DFT results

GGA-PBEsol run on In₂O₃ in Cmcm finished: conduction-band effective mass = 0.11 m_0 [experimental value: In2O3 (Ia-3): electron mass = 0.3 m_e (crystalline)]